Calculated properties

Crystal; System; Theory; Remark; Relative enthalpy ΔH at 298 K (isolated reactants taken as zero) [kJ mol⁻¹]
the reactant complex of the gas-phase addition MoOCl4 + BH3 → MoH(BH2O)Cl4; singlet; PW6B95-D3(BJ)//ωB97X-D3(BJ); not checked against measurements; -45.0
reactant complex of the gas-phase reaction Ru(C2H5)Cp(CO) + HOSiH2OSiH2OH → RuH(OSiH2OSiH2OH)(C2H5)Cp(CO); "singlet; second reactant: a molecular model of a pair of neighbouring silanols; surface modeled: silica"; PW6B95-D3(BJ)//ωB97X-D3(BJ); not checked against measurements; -42.1
pre-reactive complex for the protonolysis reaction ZnCl2 + H2O2 → Zn(OOH)Cl + HCl in the gas phase; singlet; ωB97M-V//ωB97X-D3(BJ); not checked against measurements; -57.0
gas-phase MoO2F2···Al(CH3)3 adduct formed prior to ligand exchange to MoO2(CH3)F and Al(CH3)2F; singlet; PW6B95-D3(BJ)//ωB97X-D3(BJ); not checked against measurements; -56.1
product complex of the gas-phase silylation MoH2Cp2 + SiH4 → MoH2(SiH3)Cp + CpH; singlet; PW6B95-D3(BJ)//ωB97X-D3(BJ); not checked against measurements; 3.2
reactant complex of the gas-phase reaction Al(CH3CH(CH3)O)(CH3)2 + Si(OCH3)(OSiH3)3 → Al(OSi(OSiH3)3)(CH3)2 + CH3CH(CH3)OCH3; "singlet; second reactant: a molecular model of a methoxy group; surface modeled: silica"; PBE0-D3(BJ)//ωB97X-D3(BJ); not checked against measurements; -96.2
reactant complex of the gas-phase oxidative addition Ir(Me-amd)(CO) + NH3 → IrH(Me-amd)(NH2)(CO); "singlet; Me-amd: N,N'-dimethylacetamidinate"; PW6B95-D3(BJ)//ωB97X-D3(BJ); not checked against measurements; -157.6
prereaction adduct in the vapor-phase silylation ScCl3 + SiH4 → Sc(SiH3)Cl2 + HCl; singlet; r²SCAN-D4//ωB97X-D3(BJ); not checked against measurements; -39.6
reactant complex for gas-phase oxidative addition of NH3 to Co(CH2CHCH2)(CO)2 to give CoH(CH2CHCH2)(NH2)(CO)2; singlet; PW6B95-D3(BJ)//ωB97X-D3(BJ); not checked against measurements; -27.6
an intermediate of the gas-phase ligand exchange Mo(CH2CHCH2)Cp(CO)2 + AlH3 → MoHCp(CO)2 + AlH2(CH2CHCH2); singlet, with both the old and the new bonds; PW6B95-D3(BJ)//ωB97X-D3(BJ); not checked against measurements; -51.8
exit-channel complex of the gas-phase TiBr4 + CH3 → TiBr3 + CH3Br abstraction; doublet; r²SCAN-D4//ωB97X-D3(BJ); not checked against measurements; 4.3
the product complex of the gas-phase abstraction RhCl3 + SiH3 → RhCl2 + SiH3Cl; doublet; PW6B95-D3(BJ)//ωB97X-D3(BJ); "not checked against measurements; a ground state's spin is unsure"; -319.0
reactant complex of the gas-phase abstraction Ru(CH2CHCHCH2)(PhEt) + H → Ru(cyclo[C(CH2CH2)CHCHCHCHCH])(CH2CHCHCH2) + H2; "doublet; PhEt: ethylbenzene"; ωB97M-V//ωB97X-D3(BJ); not checked against measurements; -82.1
pre-reactive complex in the gas-phase reaction of MoO2Br2 with SiF(OSiH3)3 to give MoO(OSi(OSiH3)3)Br2F; "singlet; second reactant: a molecular model of a fluoride; surface modeled: silica"; r²SCAN-D4//ωB97X-D3(BJ); not checked against measurements; -22.2
reactant complex of the gas-phase oxidative addition NbCp(CO)3 + Si2H6 → Nb(SiH3)2Cp(CO)3; singlet; PW6B95-D3(BJ)//ωB97X-D3(BJ); not checked against measurements; -93.8
exit-channel complex of the gas-phase MoCl5 + BH3 → MoHCl4 + BH2Cl ligand exchange; doublet; ωB97M-V//ωB97X-D3(BJ) (ωB97X-V for some structures); not checked against measurements; -97.2
product complex of the gas-phase reaction Si(CH3)2(N(CH3)2)2 + Si(OH)(NH2)3 → Si(CH3)2(N(CH3)2)(OSi(NH2)3) + HN(CH3)2; "singlet; second reactant: a molecular model of a silanol on nitride; surface modeled: silicon nitride"; r²SCAN-D4//ωB97X-D3(BJ); not checked against measurements; -101.2
reactant complex of the gas-phase reaction Ru(C2H5)Cp(CO) + Si(OH)(NH2)3 → RuH(OSi(NH2)3)(C2H5)Cp(CO); "singlet; second reactant: a molecular model of a silanol on nitride; surface modeled: silicon nitride"; r²SCAN-D4//ωB97X-D3(BJ); not checked against measurements; -54.7
reactant complex of the gas-phase reaction Hf(CH3O)3Cp + cyclo[OSiH2OSiH2] → Hf(OSiH2OSiH2OCH3)(CH3O)2Cp; "singlet; second reactant: a molecular model of a siloxane ring of two Si; surface modeled: silica"; r²SCAN-D4//ωB97X-D3(BJ); not checked against measurements; -57.0
pre-reactive complex for HfI4 + cyclo-(OSiH2OSiH2OSiH2) → Hf(OSiH2OSiH2OSiH2I)I3 (gas phase); "singlet; second reactant: a molecular model of a siloxane ring of three Si; surface modeled: silica"; PW6B95-D3(BJ)//ωB97X-D3(BJ); not checked against measurements; -40.6
reactant complex of the gas-phase reaction HfCl4 + cyclo[NHSiH2NHSiH2] → Hf(cyclo[NSiH2NHSiH2])Cl3 + HCl; "singlet; second reactant: a molecular model of a silazane ring of two Si; surface modeled: silicon nitride"; PW6B95-D3(BJ)//ωB97X-D3(BJ); "not checked against measurements; a structure keeps a stray imaginary mode"; -87.3
ligand-transfer intermediate in the gas-phase reaction ZrF4 + AlH(CH3)2 → ZrHF3 + Al(CH3)2F; singlet, with both the old and the new bonds; ωB97M-V//ωB97X-D3(BJ); not checked against measurements; -115.2
pre-reactive complex for the protonolysis reaction ScBr3 + HCOOH → Sc(HCOO)Br2 + HBr in the gas phase; singlet; PBE0-D3(BJ)//ωB97X-D3(BJ); not checked against measurements; -152.5
complex formed between AlCl3 and CH3 prior to the gas-phase abstraction yielding AlCl2 and CH3Cl; doublet; ωB97M-V//ωB97X-D3(BJ); not checked against measurements; -40.9